[MACE-MPA-0 (machine-learned potential)] Y4SiSe3 (space group I4/mmm), (100) surface, 14.3 Å film: surface energy = 0.62 J m⁻²
[MACE-MPA-0 (machine-learned potential)] Bi1 O6 Sb2 Zr6 (space group Fmmm, No. 69): incompressibility = 105 GPa
[LDA] Ge1 O4 Si1 (space group P-421m, No. 113), neutral germanium vacancy, 24-atom cell, from the pure elements (remark: doubtful: it includes the strain energy of another functional's geometry): E_f = 10.96 eV
[r2SCAN-L] C2 In1 Sb1 V4 (space group P-6m2, No. 187), tantalum replacing vanadium (site 2 of 2), 1 in 16 (remark: doubtful: it includes the strain energy of another functional's geometry): substitutional energy = 0.01 eV
[r2SCAN] Al1 C1 Nb1 Ti1 (space group P-3m1, No. 164), hafnium replacing titanium, 1 in 8: lattice parameter a = 3.092 Å, cell length c = 13.90 Å, ⟨dNN⟩ (dopant site, 3-fold coordination) = 2.208 Å, atomic volume change ΔΩ/Ω0 = 1.175 %
[r2SCAN] Mo1 S5 Se1 Ta2, neutral tantalum vacancy in a sheet, 36-atom cell (remark: doubtful): valence band maximum below the vacuum level = 5.93 eV
[v2-sregTM] C2 Nb2 Zr1, (100) thin film, about 10 Å thick (on the ordered crystal's own axes): average DOS within approximately ±0.2 eV of the Fermi level = 0.426 states/eV per atom
[r2SCAN] (100)-oriented As4 Cd1 Ge1 In2 surface (space group I-42m, No. 121), 6.0 Å film: electron affinity (EA) = 4.41 eV
[PBEsol] V2FeGa (space group Ama2) (remark: without LO-TO splitting): ω_max(Γ) = 318 1/cm
[rev-vdW-DF2] trigonal GeSb4Te7, manganese replacing germanium, 1 in 4: cell spin magnetic moment = 5 μ_B, largest atomic spin magnetic moment = 4.051 μ_B
[r2SCAN] AuAl (space group P63/mcm), (0001) surface, 7.1 Å film: calculated VBM–CBM gap = 0.00 eV; vs experiment: bulk AuAl (monoclinic B31, P21/m): band gap 0 eV (metallic, no gap)
[PBEsol] O4 Ti1 V1 (space group I41md, No. 109): elastic tensor component C13 = 144.6 GPa, elastic tensor component C33 = 371.4 GPa, elastic tensor component C44 = 110.5 GPa, largest atomic spin magnetic moment = 0.786 μ_B, isotropic Poisson ratio (VRH) = 0.298, polycrystalline longitudinal elastic wave velocity vl = 8.845 km s⁻¹
[OFR2] Cu9 Hf2 Sc1 (space group C2/m, No. 12), gold replacing copper (site 3 of 3), 1 in 27 (remark: doubtful: it includes the strain energy of another functional's geometry): substitutional energy = -0.23 eV
[vdW-DF-cx] N4 Nb3 V1 (space group P3m1, No. 156): average DOS within approximately ±0.4 eV of the Fermi level = 0.504 states/eV per atom
[PBEsol] (101)-oriented Ca1 Ni4 Sn2 surface (space group I4/mcm, No. 140), 13.6 Å film: surface energy = 1.44 J m⁻²
[vdW-DF] Cu4 La3 Pt2, (001) thin film, about 8 Å thick ({10-11} on the underlying hexagonal axes), with Au for the outermost Cu: average DOS within approximately ±0.2 eV of the Fermi level = 0.561 states/eV per atom
[GAM] I5 K2 Mn1 (space group I4mm, No. 107): calculated max. energy gap near EF = 1.217 eV, calculated energy gap between occupied and unoccupied states = 0.247 eV
[PBEsol] La3 Pd1 Zn1, (110) thin film, about 10 Å thick (on the ordered crystal's own axes), with Ce for the outermost La: magnetization M = 0.04 Bohr magnetons per atom
[r2SCAN] stannite Cu2CdSnSe4, titanium replacing copper, 1 in 10: lattice parameter a = 5.879 Å, cell length c = 11.59 Å, ⟨dNN⟩ (dopant site, 4-fold coordination) = 2.537 Å, atomic volume change ΔΩ/Ω0 = 1.867 %
[r2SCAN] Pd2 V3 (space group I4/mmm, No. 139), neutral carbon interstitial defect, 25-atom cell, from the pure elements: E_f = -0.32 eV
[r2SCAN] Cu5 Ge1 Pt2 (space group Pbam, No. 55), neutral germanium vacancy, 32-atom cell: average DOS within approximately ±0.4 eV of the Fermi level = 0.291 states/eV per atom
[PBEsol+DMFT] Zr2Ti2Fe2As3 (space group Amm2): max. long-lived d moment (PM state) = 0.564 μ_B, max. instantaneous d moment = 1.850 μ_B, mass enhancement m*/m = 1.457
[SCAN+rVV10] Li2 N2 U1 (space group P-3m1, No. 164), neutral lithium-on-uranium antisite defect, 30-atom cell, from the pure elements (remark: doubtful: it includes the strain energy of another functional's geometry): E_f = -1.08 eV
[r2SCAN] Al2 Fe1 (space group Fddd, No. 70), rhodium replacing iron, 1 in 16 (remark: doubtful: the moment doesn't fit the electron count, so bands are partly filled on this k-mesh): calculated max. energy gap near EF = 0.306 eV, calculated energy gap between occupied and unoccupied states = 0.000 eV